{"compound": "ScVTe10", "system": "sheet, -1.6% biaxial strain in its plane", "method": "GGA-PBE", "remark": "doubtful", "workfunction [eV]": 4.7}